Simulation summary

formula & space group & method & result \\
\hline
NaFeAlH6 & P312 & r²SCAN with spin-orbit coupling & r2SCAN spin splitting at the valence band maximum 77 meV; CB-edge spin splitting Δ_c from r2SCAN 29 meV; valence-band-edge valley splitting calculated with r²SCAN 77 meV \\
Ba3GaSbO7 & I4mm & r²SCAN with spin-orbit coupling & r2SCAN spin splitting at the valence band maximum 0.000 meV; r2SCAN-calculated Rashba SOC parameter α of the VB edge 0.00 eV Å; CB-edge spin splitting Δ_c from r2SCAN 0.000 meV; r2SCAN Rashba coefficient α_R at the CBM 0.03 eV Å; valence-band-edge valley splitting calculated with r²SCAN 0.000 meV \\
BiCuPtS3 & P2_12_12_1 & r²SCAN with spin-orbit coupling & r2SCAN spin splitting at the valence band maximum 0.000 meV; linear spin-splitting coefficient at the valence band maximum (r2SCAN) 0.13 eV Å; Rashba character of the spin texture around the valence band maximum in r²SCAN 0.00 %; single-axis spin fraction at the valence band edge in r²SCAN 59 %; overall proportion of VBM spin polarization along one axis from r2SCAN 59 % \\